DFT results

[r²SCAN] Ge1 Ir1 O5 Sr1 in C2/c, #15: size of the Ge NMR quadrupolar coupling C_Q = 10.5 MHz, frequency of the uppermost Ge NQR line = 1.74 MHz